Computed values

According to PET-OMat, on slabs that it relaxed and DFT didn't, tetragonal NpOSe (space group P4/nmm) (face: (0 0 1)) has a ⟨γ⟩_Wulff (MLIP-only slab relaxation) of 0.38 J/m^2, an area fraction of the dominant facet family in the Wulff shape (slabs relaxed by MLIP only) of 67 %, an equilibrium crystal shape (ECS) flatness with MLFF-only slab relaxation of 4.07, an elongation of the equilibrium crystal shape from slabs relaxed only with a machine-learning interatomic potential of 1, an equilibrium morphology sphericity from slabs optimized solely with a machine learning force field of 0.67 and a percentage of {001} faces in the equilibrium morphology by area, from slabs optimized solely with a machine-learning force field of 67 %.

At the r2SCAN level, the tetragonal Mo$_5$SiSb$_2$(211) surface (space group I4/mcm) shows a work function Φ of 4.27 eV.

At the band alignment (HSE06, as a correction to r2SCAN) level, the (10-10) surface of 2H-AuAlO2 (space group P63/mmc) (against: TiO2) shows an electron injection barrier from rutile TiO$_2$ calculated with HSE06 of 1.20 eV, a VBO relative to rutile TiO$_2$ (HSE06, positive for a VBM below that of the rutile) of -2.80 eV and a lowest energy barrier for charge injection from rutile-phase TiO$_2$ with the HSE06 hybrid functional of -2.80 eV.

At the DFT code (PBE) level, NbC on nitride planes Al·Al·Al·Al·Al·Al·Al·Al·Al·Al·Al on GaN at −2.4% strain, In in channel plane 4 (remark: planes in order from the GaN) shows a sheet density of 20.0 10¹²/cm², a mean value of the barrier height of 2.12 eV, a minimum intralayer buckling δ$_{min}$ of the nitride planes of 0.61 angstrom, a 2DEG depth of 8.20 angstrom and a subband splitting ΔE of 1.19 eV.

According to our DFT code (PBEsol), ZrO2: monoclinic ZrO2 with 1 C and 2 Y added, and 2 Zr removed, structure e88b20 has an E − E$_{initial}$ of -0.45 eV.

According to VASP (PBEsol with hybrid band edges), a crystal of ZnO with sodium doping of 10^15.6 per cm³, thermally annealed at 700 °C following 1000 °C growth at anion share 1 under hydrogen at 10^0 bar (remark: hydrogen from H2 or its compound with the anion, whichever gives it the lower chemical potential) has an acceptor transition level relative to the VBM of 0.579 eV.

According to a learned potential, which relaxed it where DFT didn't, rhombohedral Sc$_3$Te$_8$ (space group R-3) has a MLIP-relaxed volume of 30.72 Å3/atom, a ML-potential formation energy at its own relaxed geometry of -0.854 eV atom⁻¹ and an energy above the hull after geometry optimization with a machine-learning force field alone of 110 meV/atom.

At the RPBE level, the orthorhombic NbRhSb(100) surface (space group Pnma) shows a RPBE adsorption energy of H of -0.23 eV, a DFT-RPBE CH$_3$ adsorption energy of 0.68 eV and an E$_{ads}$(H) − E$_{ads}$(CH$_3$) (RPBE) of -0.91 eV.

According to r2SCAN, the cubic Os$_2$ZrAl(331) surface (space group Fm-3m) has a specific surface energy of 2.54 J/m^2.

According to DD-r2SCANH, MgSO4 (space group Pnma) has a calculated bandgap of 10.62 eV.

According to r2SCAN+rVV10, trigonal Sn$_2$GeS$_6$ (space group P-31m) has a calculated bandgap of 1.52 eV.

At the r2SCAN+rVV10 level, the tetragonal Na$_4$Li$_2$SnO$_5$(100) surface (space group I4mm) shows a specific surface energy of 1.18 J/m^2.

According to PBE, the Σ3(112) V GB doped with two C atoms has a grain boundary energy of -0.172 J/m^2, a grain boundary segregation energy of -0.290 eV per solute, an embrittling potency of the solute of -0.037 eV per solute and a segregation energy ΔE$_{seg}$ for the least favourably bound solute atom of -0.256 eV.

According to PBE, Cu with 0.3% In, 80 nm grains and Σ5(310) boundaries has a Q$_{GB}$ (host metal, covered boundary) of 1.08 eV and an energy change on segregation of -0.940 eV.

At the r2SCAN+D4 level, ZrO(TeO3) (space group P21/c) shows a net magnetic moment μ of 0.00 μB per atom.

At the r2SCAN level, orthorhombic MgNiSn (space group Pnma) shows an E$_{hull}$ (compound itself excluded from the hull) of 56 meV/atom and a DOS at the Fermi level of 0.32 per eV per atom.